Ag2YGaGeO6 in C2, fixed Ag2InGaGeO6 cell / DFT-r2SCAN / strong-absorption onset (α = 10 μm⁻¹) 4.157 eV / reflectance R at λ = 589 nm 12.72 % / n at 589 nm 2.108 / optical constant k at λ = 589 nm 0.004 / n at 193 nm 1.843 / optical constant k at λ = 193 nm 0.907
Sr2Ge3Se8 in C2/m, at 4 GPa / DFT (LDA) / density of states within about 0.4 eV of the Fermi energy 0.325 states/eV per atom
TaV2MoO6 in R3, (0001) plane strained biaxially by +0.8% / PET-OMat-S (machine-learned potential) (remark: doubtful: it relaxed to a cell whose proportions differ from the given one's by over 8%) / volume per atom 12.1 A^3/atom
Ni12AlAgCu2 in P-1, (010) plane strained biaxially by +3% / EAM (force field) / volume per atom 12.1 A^3/atom
ZrTa3C4 in C2/m / DFT-r2SCAN / lattice parameter a 10.61 Å / b lattice parameter 3.194 Å / cell parameter along the c axis 5.540 Å / density 12.25 g/cm3 / average nearest-neighbor distance 2.235 Å / conventional unit cell angle β 100.1 degrees
Pb2Cd2S3Se in R3m, fixed Pb2Zn2S3Se cell / DFT-PBEsol (remark: doubtful) / conduction-band effective mass 0.21 m_e
C8H8BrNSe2 in P21 / r2SCAN+D3(BJ) / calculated E_gap 1.54 eV
NiZn2Cu5 in Pmmm / DFT (LDA) / density of states within about 0.2 eV of the Fermi energy 0.372 states/eV per atom
Pb3SnSeTe2S in C2 / PET-OMat-S (machine-learned potential) / ΔE_f -0.43 eV atom⁻¹
WMoPd4 in P4/mmm, +3% shear deformation between [001] and [110] / r2SCAN+rVV10 / reflectance R at λ = 589 nm 62.56 % / n at 589 nm 2.395 / optical constant k at λ = 589 nm 3.749 / n at 193 nm 1.082 / optical constant k at λ = 193 nm 2.418
SbOCl in P4/nmm, on the lattice of SbOBr / r2SCAN+D4 / calculated minimum direct band gap 3.406 eV
Al3Se2 in R-3m / MS2 / volume per atom 19.4 A^3/atom
CGe11Si2 in R3m / DFT-PBEsol / density of states within about 0.4 eV of the Fermi energy 0.077 states/eV per atom
β-SrGeP2O8 / DFT-PBEsol / bulk modulus K 82 GPa
Cs4KCuO2Se in P4/mmm / SCAN+rVV10 / volume per atom 33.9 A^3/atom
NbW6Al in R-3m / PET-OMat-S (machine-learned potential) / Hill shear modulus 92.54 GPa / Hill Young's modulus E_H 247.3 GPa / C11 396.2 GPa / C12 194.3 GPa / C13 168.1 GPa / C33 414.8 GPa